Simulation summary

| crystal | system | method | remark | result |
|---|---|---|---|---|
| reaction Mo((CH3)3CN)(N(CH3)2)2* → Mo((CH3)3CN)(N(CH3)2)* + N(CH3)2* on Mo(321) | - | harmonic transition-state theory on rev-vdW-DF2 | this method missed its lab check on barriers; a ligand is bound by another atom than usual | log10 of the backward rate constant in s⁻¹ (300 °C, per site at unit coverages) -1.2 |
| elementary step acac* + N₂H₄* -> Hacac* + NH₂NH* on the Rh(211) surface | Hacac: acetylacetone (enol), acac: acetylacetonate | harmonic transition-state theory on optB88-vdW//rev-vdW-DF2 | the same calculation in rev-vdW-DF2 missed its lab check on barriers | log10 of the backward rate constant in s⁻¹ (300 °C, per site at unit coverages) 8.6 |
| reaction of adsorbed CuCl with adsorbed B to give adsorbed Cu and adsorbed BCl on the (111) surface of copper | - | harmonic transition-state theory on rev-vdW-DF2 | this method missed its lab check on barriers; the saddle is only one stage's, and another may be higher; DFT didn't follow the whole path | log10 of the backward rate constant in s⁻¹ (300 °C, per site at unit coverages) 4.2 |
| the reaction cyclo[CH(SiI)CHCHCHCH]* → (Cp)* + SiI* on Si-terminated C54-TiSi2(111) | - | harmonic transition-state theory on RPBE//rev-vdW-DF2 | the surface itself rearranges | log10 of the backward rate constant in s⁻¹ (300 °C, per site at unit coverages) 7.8 |
| SiCl₃OC(CH₃)(CHC(CH₃)(O))* → SiCl₂OC(CH₃)(CHC(CH₃)(O))* + Cl* on Co/Si-terminated CoSi(100) | - | harmonic transition-state theory on RPBE//rev-vdW-DF2 | - | log10 of the backward rate constant in s⁻¹ (300 °C, per site at unit coverages) -4.2; log10 of the reaction probability per collision from the gas (300 °C) -13.1 |
| *Mo(C₆H₆)(NH₃) → *Mo(NH₃) + *C₆H₆ on β-Mo₂N(001) (Mo/N-terminated) | - | harmonic transition-state theory on optB88-vdW//rev-vdW-DF2 | the same calculation in rev-vdW-DF2 missed its lab check on barriers | log10 of the backward rate constant in s⁻¹ (300 °C, per site at unit coverages) 2.8 |
| reaction Ni(CH3CH(CH3)NCHCHNC(CH3)CH3)(iPr-dad)* → Ni(iPr-dad)* + CH3CH(CH3)NCHCHNC(CH3)CH3* on Ni/Si-terminated NiSi(111) | iPr-dad: 1,4-diisopropyl-1,4-diazabutadiene | harmonic transition-state theory on rev-vdW-DF2 | this method missed its lab check on barriers; the surface itself rearranges; close to its periodic image, so may depend on the cell's size; the barrier may be far too high, as the path may not begin at the reactant's lowest pose; no saddle was found on the path | log10 of the backward rate constant in s⁻¹ (300 °C, per site at unit coverages) -8.7 |
| the reaction PtCl2(CO)2* + SiI3* → PtCl(CO)2* + SiClI3* on Si-terminated PtSi(011) (axes b < a < c) | - | harmonic transition-state theory on rev-vdW-DF2 | this method missed its lab check on barriers; a bond is so stretched that an adsorbate may be little more than its pieces; a pose with a barely broken bond is lower; the path may rise further; only an estimate, as no saddle converged | log10 of the backward rate constant in s⁻¹ (300 °C, per site at unit coverages) 13.1 |
| scission of SiH₂I₂* into SiHI₂* and H* on the (100) face of the δ phase of Ni₂Si terminated by Ni (axes b < a < c) | - | harmonic transition-state theory on rev-vdW-DF2 | this method missed its lab check on barriers; it probably has a faster way to split | log10 of the backward rate constant in s⁻¹ (300 °C, per site at unit coverages) 8.7; log10 of the reaction probability per collision from the gas (300 °C) 0.0 |
| reaction Al(acac)(CH3)2* → Al(acac)(CH3)* + CH3* on Co(0001) | acac: acetylacetonate | harmonic transition-state theory on RPBE//rev-vdW-DF2 | no saddle, as the path falls straight to the products | log10 of the backward rate constant in s⁻¹ (300 °C, per site at unit coverages) 7.4; log10 of the reaction probability per collision from the gas (300 °C) -20.0 |
| CH₃CCH* → CH₂CCH* + H* on the Al-terminated RuAl(100) surface | - | harmonic transition-state theory on r2SCAN+rVV10//rev-vdW-DF2 | the same calculation in rev-vdW-DF2 missed its lab check on barriers | log10 of the backward rate constant in s⁻¹ (300 °C, per site at unit coverages) 1.0; log10 of the reaction probability per collision from the gas (300 °C) -3.2 |
| reaction AlH(acac)* → Al(acac)* + H* on Ni(111) | acac: acetylacetonate | harmonic transition-state theory on optB88-vdW//rev-vdW-DF2 | the same calculation in rev-vdW-DF2 missed its lab check on barriers | log10 of the backward rate constant in s⁻¹ (300 °C, per site at unit coverages) 11.8 |
| SiCl₃CH₃* → SiCl₂CH₃* + Cl* on the Si-terminated TaSi₂(10-12) surface | - | harmonic transition-state theory on RPBE//rev-vdW-DF2 | - | log10 of the backward rate constant in s⁻¹ (300 °C, per site at unit coverages) 2.2; log10 of the reaction probability per collision from the gas (300 °C) -14.1 |
| Ir(CH₂CHCH₂)(CO)₃ + O → Ir(CH₂CHCH₂)(CO)₂ + CO₂ reaction with all species adsorbed on Ir(111) | - | harmonic transition-state theory on RPBE//rev-vdW-DF2 | a lower path, on which other bonds change too, may exist; only an estimate, as no saddle converged; further bonds break past the saddle | log10 of the backward rate constant in s⁻¹ (300 °C, per site at unit coverages) -5.9 |
| SiHI* → SiI* + H* on the Si-terminated NbSi₂(10-12) surface | - | harmonic transition-state theory on r2SCAN+rVV10//rev-vdW-DF2 | the same calculation in rev-vdW-DF2 missed its lab check on barriers; a pose with a barely broken bond is lower | log10 of the backward rate constant in s⁻¹ (300 °C, per site at unit coverages) 8.6 |
| the reaction Co(tmeda)Cl2* + Al(CH3)2* → Co(tmeda)Cl* + Al(CH3)2Cl* on Al/Co-terminated CoAl(110) | tmeda: tetramethylethylenediamine | harmonic transition-state theory on RPBE//rev-vdW-DF2 | only an estimate, as no saddle converged | log10 of the backward rate constant in s⁻¹ (300 °C, per site at unit coverages) 1.4 |
| transfer of the cyclic C(CHCH₃)CHCHCHCHCH ligand from adsorbed Ru(cyclo[C(CHCH₃)CHCHCHCHCH])(CH₂CHCHCH₂) to the Ru(10-11) surface, giving Ru(CH₂CHCHCH₂)* and cyclo[C(CHCH₃)CHCHCHCHCH]* | - | harmonic transition-state theory on RPBE//rev-vdW-DF2 | no saddle, and the path may rise further | log10 of the backward rate constant in s⁻¹ (300 °C, per site at unit coverages) 6.8 |
| the reaction H2O* + O* → 2 OH* on Si-terminated CoSi2(111) | - | harmonic transition-state theory on optB88-vdW//rev-vdW-DF2 | the same calculation in rev-vdW-DF2 missed its lab check on barriers; a lower minimum than the products' lies just after the saddle; no saddle, as the path falls straight to the products | log10 of the backward rate constant in s⁻¹ (300 °C, per site at unit coverages) 3.8 |
| reaction Al(C2H5)2(hfac)* → Al(C2H5)2* + hfac* on Al-terminated θ-CuAl2(001) | hfac: hexafluoroacetylacetonate | harmonic transition-state theory on RPBE//rev-vdW-DF2 | the surface itself rearranges; the barrier may be too low, as DFT didn't follow the whole path; DFT didn't follow the whole path | log10 of the backward rate constant in s⁻¹ (300 °C, per site at unit coverages) 6.1 |
| reaction SiOH* → OH* + Si* on Si-terminated tetragonal MoSi2(112) | - | harmonic transition-state theory on rev-vdW-DF2 | this method missed its lab check on barriers | log10 of the backward rate constant in s⁻¹ (300 °C, per site at unit coverages) 2.2 |
| the reaction SiHCl2* → SiHCl* + Cl* on Sc/Si-terminated ScSi(010) (axes c < a < b) | - | harmonic transition-state theory on RPBE//rev-vdW-DF2 | the program warned about an electronic state; no saddle was found on the path; a reactant or product has no intact minimum; further bonds break past the saddle | log10 of the backward rate constant in s⁻¹ (300 °C, per site at unit coverages) 4.9 |
| step in which adsorbed Al(CH₃)₂ and adsorbed TiCl₄ react to give adsorbed Al(CH₃)₂Cl and adsorbed TiCl₃ on Al-terminated Al₃Ti(110) | - | harmonic transition-state theory on RPBE//rev-vdW-DF2 | an adsorbate has partly split; further bonds break past the saddle | log10 of the backward rate constant in s⁻¹ (300 °C, per site at unit coverages) 10.0 |
| elementary step Si₃H₈* + * → SiH₃SiH₂* + SiH₃* on tetragonal WSi₂(112) with Si termination | - | harmonic transition-state theory on RPBE//rev-vdW-DF2 | - | log10 of the backward rate constant in s⁻¹ (300 °C, per site at unit coverages) -6.7; log10 of the reaction probability per collision from the gas (300 °C) -13.5 |
| surface reaction Ti(CH₃)Cl₃(a) → TiCl₃(a) + CH₃(a) over Al-terminated TiAl(110) (γ phase) | - | harmonic transition-state theory on r2SCAN+rVV10//rev-vdW-DF2 | the same calculation in rev-vdW-DF2 missed its lab check on barriers; the energy of spin polarization is rev-vdW-DF2's; the slab's lower magnetic state isn't used | log10 of the backward rate constant in s⁻¹ (300 °C, per site at unit coverages) 10.2 |
| dissociation step *Al(CH₃)₃Cl → *Al(CH₃)₂Cl + *CH₃ on the (110) facet of W | - | harmonic transition-state theory on rev-vdW-DF2 | this method missed its lab check on barriers; the barrier may be far too high, as the path may not begin at the reactant's lowest pose; the path may not begin at the reactant's pose | log10 of the backward rate constant in s⁻¹ (300 °C, per site at unit coverages) -2.2 |
| Al(CH₃)₃* + IrF₆* -> Al(CH₃)₃F* + IrF₅* on Al/Ir-terminated IrAl (110) | - | harmonic transition-state theory on rev-vdW-DF2 | this method missed its lab check on barriers; the barrier may be far too high, as the path may not begin at the reactant's lowest pose; only an estimate, as no saddle converged | log10 of the backward rate constant in s⁻¹ (300 °C, per site at unit coverages) -18.0 |
| elementary step *BN → *B + *N on the Al/Sc-terminated (111) surface of Al₃Sc | - | harmonic transition-state theory on RPBE//rev-vdW-DF2 | the surface itself rearranges; an adsorbed atom has sunk below the surface | log10 of the backward rate constant in s⁻¹ (300 °C, per site at unit coverages) 7.0 |